[r2SCAN+rVV10] a rearranged form of amorphous Si3N4 with NH2 and NH, after replacing 3.4 NH2 per nm² by F, 1.16 nm² cell (remark: one patch of a glass that a learned potential made): number of broken back bonds in the cell = 0.0
[HSE06 (partly with r2SCAN force constants) + T-matrix and Boltzmann transport] alpha-Al2O3 (space group R-3c, rhombohedral), Fe interstitial, defects of charge +2 at 1×10²⁰ cm⁻³, no scattering by free electrons or holes, mean over crystal directions (remark: the same calculation in r2SCAN missed its lab check on dopants that give free carriers; the defect's scattering is probably a little low): lattice thermal conductivity at 300 K (free paths limited by boundaries to 20 nm) = 10.4 W/(m K), lattice thermal conductivity at 300 K (free paths limited by boundaries to 100 nm) = 16.7 W/(m K), lattice thermal conductivity at 300 K (free paths limited by boundaries to 1000 nm) = 24.7 W/(m K)
[PBEsol on rescaled r2SCAN geometries] AlRu (space group Pm-3m, cubic), migration of the S interstitial (remark: not checked against measurements): migration barrier for diffusion in three dimensions (without zero-point energy) = 1.16 eV, migration barrier for diffusion in three dimensions (with zero-point energy from r2SCAN) = 1.14 eV
[transition-state theory on optB88-vdW//r2SCAN+rVV10 (no better than guessing on published processes)] pristine Mo(110) against a methylated amorphous SiO2 model of SiOCH bearing 2.8 Si-CH3 and 1.4 OH groups per nm², initial uptake of bis(tert-butylimido)bis(dimethylamido)molybdenum with no inhibitor, at 10 Pa precursor (remark: r2SCAN+rVV10 missed its lab check on sticking probabilities; first steps on ideal surfaces, not a film's selectivity; one patch of a glass that a learned potential made; the slab may have a lower form; this approach missed its lab check on selectivity; uptake on Mo(110) may be too high): log10 of the uptake rate on Mo(110) over that on SiOCH (150 °C) = 0.0, log10 of the uptake rate on Mo(110) over that on SiOCH (250 °C) = 0.0, log10 of the uptake rate on Mo(110) over that on SiOCH (350 °C) = 0.0
[PBEsol + Landauer transport] Σ29 (520)[001] symmetric tilt grain boundary in fluorite CoSi2 (remark: the same calculation in r2SCAN missed its lab check on pure metals' clean boundaries; its magnetic state is unsure): specific resistance = 2.04 fΩ m², mean electron reflection probability = 62.3 %, Landauer conductance per area = 0.3049 ×10¹⁵ S/m²
[PBE0-D3(BJ)//ωB97X-D3(BJ)] symmetric cleavage of the isolated [AlBr3]2 dimer into two neutral AlBr3 units (remark: not checked against measurements): bond dissociation energy at 0 K = 1.32 eV
[a mean-field microkinetic model on optB88-vdW//rev-vdW-DF2 (worse than guessing on published processes)] ABC-type thermal ALD of IrSi (A = Ir(CH2CHCH2)3, B = SiCl4, C = H2) on Si-terminated IrSi(011) (cell axes b < a < c), doses: 10 Pa for 2 s then 100 Pa for 10 s then 100 Pa for 10 s, with 5 s purges (remark: this model missed its lab check; growth from the precursor alone may be false; the model has no sink for the precursor's carbon, so any that stays limits growth; self-limited growth, off the film's composition, with solid C favoured): net Ir growth per cycle (200 °C) = 1.9 atoms/nm², net Si growth per cycle (200 °C) = 0.0056 atoms/nm²
[HSE06 hybrid DFT] substitutional carbon defect (C_Si) near the SiO2-on-SiC interface (4H polytype, (1-100) plane), 1.1 Å into the 4H-SiC from interface 1, at a site bonded to 3 C + 1 O (remark: one site in one model; one charge is only metastable; this method missed its lab check): transition level above valence band of 4H-SiC (-1/-2) = 3.34 eV, transition level below conduction band of 4H-SiC (-1/-2) = -0.21 eV, transition level above valence band of amorphous SiO2 (-1/-2) = 5.49 eV, transition level below conduction band of amorphous SiO2 (-1/-2) = 1.98 eV
[transition-state theory on optB88-vdW//r2SCAN+rVV10 (no better than guessing on published processes)] bare Mo(110) versus AlN(0001), with NH2 on three in four of the top Al atoms and NH3 on the rest, initial uptake of MoCl5 after the inhibitor pyridine (100 Pa; a layer with a one-molecule gap in each cell wherever it stays), precursor at 10 Pa (remark: r2SCAN+rVV10 missed its lab check on sticking probabilities; first steps on ideal surfaces, not a film's selectivity; this approach missed its lab check on selectivity; uptake on AlN may be too low; uptake on Mo(110) may be too high): log10 of the uptake rate on Mo(110) over that on AlN (250 °C) = 2.9, log10 of the uptake rate on Mo(110) over that on AlN (400 °C) = 3.3
[DD-PBE0 on HSE06 geometries] w-AlN, native N interstitial, charge +2, spin 1/2, about C1 symmetry, nucleus: Al with 4 N at 1.82 to 1.99 Å, 2.54 Å from the atom with the most spin (remark: the isotropic part lacks core polarization): isotropic ²⁷Al hyperfine coupling a = 32.4 MHz, axial ²⁷Al hyperfine coupling b (A∥ = a + 2b) = 5.78 MHz
[r2SCAN on r2SCAN+rVV10 geometries] clean a-InGaZnO4 slab, Ti atom (in C6H18N3Ti; bonded to 3 N, and to O of the surface) of reacted Ti(NMe2)4 (split into C6H18N3Ti (on O and Zn) and C2H6N (on Ga)), adsorbed at a surface density of 0.86 × 10¹⁴ per cm² (remark: one small patch, and a learned potential made the glass; other products may be lower): Bader charge of Ti (ground state) = 2.08 e
[rev-vdW-DF2 on r2SCAN+rVV10 geometries] hydrogenated amorphous Si network (H12Si108) in which 10% of the atoms are H, one H2 molecule, min.-energy site, 1 cell, d(center–nearest atom) = 2.29 Å in pristine glass, min. contact d(H···H) = 2.27 Å (remark: not checked against measurements; a learned potential made the glass): solution energy (from the free gas, negative if bound) = -0.01 eV
[GGA-PBEsol] 4H-SiC (space group P63mc), Mo on Si's site, 4H polytype, quasi-cubic (k) Si site, neutral, 2 unpaired electrons (remark: from a small supercell, whose images affect the defect strongly): on-site force constant of Mo (softest direction) = 15.6 eV/Å², on-site force constant of Mo (intermediate direction) = 23.8 eV/Å², on-site force constant of Mo (stiffest direction) = 23.8 eV/Å²
[ωB97M-V/SMD//B3LYP-D4] aqueous cleavage of the Si-F bond of Si(SiH3)3-F (a cluster model of silicon after a halogen's etch) by water (helped by F⁻), with 3 extra explicit water molecules and 1 M etchant, via a direct route with no adduct, other than the lowest route identified (remark: this method missed its lab check): Gibbs energy barrier at 25 °C (largest rise from the reactants or any minimum reached first) = 60.6 kJ/mol
[r2SCAN + defect scattering theory] Si2Ti (space group Cmcm, orthorhombic), Ge dopant on a Ti site (remark: not checked against measurements): residual resistivity in the dilute limit (averaged over directions) = 54.8 μΩ cm per at.%, residual resistivity in the dilute limit (along a) = 40.0 μΩ cm per at.%, residual resistivity in the dilute limit (along b) = 95.6 μΩ cm per at.%, residual resistivity in the dilute limit (along c) = 28.7 μΩ cm per at.%
[rev-vdW-DF2] reaction Ir(EtCp)(cod)* → Ir(cyclo[C(CHCH3)CHCHCHCH])(cod)* + H* on Ir(211), cod: 1,5-cyclooctadiene (remark: this method puts whole depositions too far uphill): reaction energy (each species adsorbed separately) = -0.94 eV